platinum tetrafluoride (PtF₄) in Fdd2 by r²SCAN → refractive index for light polarized along the a axis 1.984, refractive index for light polarized along the b axis 1.984, n (E ∥ c) 1.723